First-principles data

Within LDA, rhombohedral intermetallic Th<sub>3</sub>Pt<sub>4</sub> in R-3 is found to have a near-Fermi-level density of states (DOS, window half-width ≈ 0.4 eV) of 0.676 states/eV per atom.
Within HSE06, the (010) surface of SnSeTe in Pnma (8.1 Å film) is found to have a calculated minimum vertical band gap of 1.045 eV.